SiH3N(CH3)2 adsorbed on Si-terminated CoSi2(111) precovered with 4.0 cyclopentadienyl (Cp) per nm², 1.49 nm² cell / rev-vdW-DF2 (remark: the layer has a lower arrangement that the search missed; a rough estimate, and no saddle) / energy cost of forcing the molecule through the layer, with respect to the gas: 0.45 eV
amorphous In-Ga-O with In:Ga = 3:1, In atom (bonded to 6 O; 3.96 Å from the defect) at an O vacancy holding two H (charge +2; as one H on metal and a hydroxyl; the missing O was bonded to 3 In and 1 Ga; nearest metals In at 2.1 Å, Ga at 2.2 Å, In at 2.2 Å, In at 2.5 Å and In at 3.4 Å) / r2SCAN meta-GGA (remark: such values missed their lab check, which had only other elements; a learned potential made the glass) / C_Q(¹¹⁵In): -249 MHz / EFG asymmetry parameter η: 0.16
rutile titania (space group No. 136), Y dopant on a Ti site, net spin 1 μB at charge 0 and 0 μB at charge -1 / DD-r2SCAN + one-dimensional multiphonon theory with HSE06 coupling (remark: depends on the cell's size; other routes probably dominate; such values missed their lab check badly, and real capture can be far faster) / σ_n(T = 300 K) for direct multiphonon capture of an electron at a defect of charge 0: 8.6e-24 cm²
baddeleyite-type hafnia, Y dopant on a Hf site adjacent to a C dopant on an O site, charge +2, spin 1/2, on the O site with 3 Hf at a mean 2.08 Å, about C1 symmetry, nucleus: O with 1 C at 1.41 Å and 3 Hf at 2.22 to 2.52 Å, 1.41 Å from the atom with the most spin / HSE06 hybrid DFT / p-projected spin magnetization within the atom's PAW sphere: 0.055 electrons
conversion of adsorbed CH2C(C)C(CH3)CO and adsorbed oxygen into adsorbed CHC(C)C(CH3)CO and adsorbed OH on Ru(10-15) / r2SCAN+rVV10//rev-vdW-DF2 (remark: the same calculation in rev-vdW-DF2 missed its lab check; the barrier may be far too high, as the path may not begin at the reactant's lowest pose) / E_a relative to separately adsorbed reactants: 2.04 eV
Br/Si(100)-(2×1) (two Br per dimer, one on each atom), one impact of a neutral 25 eV F atom, incident along the normal, on a line that passes 0.93 Å from Br 2.1 Å above the top and 0.70 Å from Si at the top, slab at 0 K, at the moment of the greatest force on the projectile / PBEsol on r2SCAN geometries (remark: not checked against measurements; one trajectory, not a mean) / potential energy with respect to the substrate at rest and the projectile at infinite separation: 12.36 eV
interstitial O near the interface of amorphous HfO2 on amorphous InGa3Zn2O8, 0.0 Å into the amorphous HfO2 from interface 2, bonded to 2 O at charge +2, bonded to 2 Hf + 1 In + 1 Zn at charge -2 / HSE06 hybrid DFT (remark: one site in one model; the defect moves or rebonds away from this site) / net spin polarization N↑ − N↓ in charge state 0: 0.00 Bohr magnetons / d_min of the O atom (bond to Zn, q = 0): 2.036 Å / IAO-based partial atomic charge on O at total charge 0: -0.93 e
the gas-phase dissociative ionization e⁻ + GaMe2(hmds) → GaMe2⁺ + hmds + 2 e⁻, hmds: bis(trimethylsilyl)amido / B2GP-PLYP-D3(BJ)//ωB97X-D3(BJ) (remark: not checked against measurements) / thermochemical threshold at 0 K: 10.18 eV
aqueous-phase hydrolysis of the Sn-O linkage by H3O⁺ in the Sn(OH)3-OSn(OH)3 cluster representing SnO2, 4 further explicit waters, etchant at 1 mol/L, hydrolysis / ωB97M-V/SMD//B3LYP-D4 (remark: this method missed its lab check; the metal has fewer neighbors than in many solids, so may react far more easily than its film; the metal may hold too few waters; ωB97M-V's barriers on metals are below measured ones; forms with a further bridge, which can be much lower, were left out) / gas-phase electronic energy component of the Gibbs free energy of activation at 25 °C: 51.7 kJ/mol / continuum solvation component of the Gibbs free energy barrier at 25 °C: 13.4 kJ/mol / ΔZPE‡ at 25 °C: -14.2 kJ/mol
a single Mn adatom at an A step (with a square microfacet) of Re(0001) / transition-state theory on r2SCAN+rVV10 (remark: this method missed its lab check on barriers; functionals disagree on its spin) / ledge-diffusion hop rate per path along the step bottom at 25 °C: 290000 s⁻¹ / ledge-diffusion hop rate per path along the step bottom at 100 °C: 7.7e+06 s⁻¹ / ledge-diffusion hop rate per path along the step bottom at 250 °C: 3.2e+08 s⁻¹ / ledge-diffusion hop rate per path along the step bottom at 400 °C: 2.6e+09 s⁻¹
gaseous Fe(acac)3⁺, triplet, cation of: tris(acetylacetonato)iron / ωB97X-D3(BJ) (remark: a ground state's spin is unsure) / min. Fe-O distance (centre to ligand): 1.840 Å / center-to-ligand d_max(Fe–O): 1.866 Å / minimum O-Fe-O angle: 88 degrees / maximum bond angle θ(O-Fe-O): 178 degrees
diamond-cubic Ge (space group Fd-3m), Bi on Ge's site next to P on Ge's site, at the measured lattice, charge 0, C3v symmetry, atom: the defect's P, with 3 Ge as neighbours / r2SCAN meta-GGA / largest principal self-force constant with all other atoms frozen: 12.6 eV/Å² / on-site force constant along the intermediate principal axis (all other atoms fixed): 12.6 eV/Å² / self-force constant along the softest principal axis with the rest of the lattice frozen: 2.95 eV/Å²
amorphous InGaZnO4 capped with amorphous Al2O3, In atom (bonded to 5 O at 2.06 to 2.22 Å; 3.3 Å from the defect's centre; 1.3 Å into the amorphous InGaZnO4 from the interface) at an O vacancy with added S (charge +2; 0.7 Å into the amorphous InGaZnO4 from the interface) in a stack / PBEsol ΔSCF on HSE06 geometries (remark: atoms' shifts narrowly missed their lab check; one small model of the interface; includes a wider rearrangement of the stack; atoms move off their sites) / ΔE_B(In 3d) relative to the same atom in the defect-free system: 0.09 eV / ΔE_B^initial(In 3d) vs. the same atom without the defect: 0.13 eV / In 3d chemical shift due to final-state effects, relative to the same atom in the defect-free system: -0.04 eV
zinc-blende gallium(III) arsenide, interstitial Li atom adjacent to a Mg dopant on a Ga site, charge 0, C2v symmetry, atom: the defect's Mg, with 4 As and 1 Li as neighbours / r2SCAN meta-GGA / Einstein frequency along the stiffest axis (all other atoms fixed): 315 cm-1 / Einstein-oscillator wavenumber ν̃_E for one atom vibrating along its second-stiffest axis in an otherwise rigid lattice: 308 cm-1 / ν̃_E (softest axis, all other atoms fixed): 261 cm-1
gas-phase MoCl4 + Al(C2H5)3 ligand-exchange product complex before dissociation into Mo(C2H5)Cl3 and Al(C2H5)2Cl, triplet / PW6B95-D3(BJ)//ωB97X-D3(BJ) (remark: not checked against measurements) / ΔH(298 K) relative to separated reactants: -187.8 kJ/mol
N vacancy with 2 H atoms added near the interface between Si3N4 and the polar faces of Al0.25Ga0.75N, 1.2 Å into the amorphous Si3N4 from interface 1, the metal face, (0001), of Al0.25Ga0.75N against Si3N4 / HSE06 hybrid DFT (remark: one site in one model; this method missed its lab check) / A_iso(29Si) of the atom with the highest spin population, q = +2: -523.8 MHz